Simulation summary

Q: What does r2SCAN+rVV10 give for the reaction P-O + H2 → P-H + H-O of one molecule with one P-O bond in borophosphosilicate glass with three B and two P to 14 Si (modelled as Si28B6P4O75) (at one 1.56 Å bond picked as typical, with the attacked P bonded to 4 O, and the leaving O to 1 P and 1 Si at an angle of 147° to the bond, with the molecule beside it, before it reacts) (remark: the glass is a bond-switching model)?
A: The distance from the attacked P to the leaving O is 1.56 Å, the distance from the attacked P to the molecule's attacking H is 3.88 Å, the distance from the molecule's attacking H to the transferred H is 0.75 Å and the distance from the leaving O to the transferred H is 4.93 Å.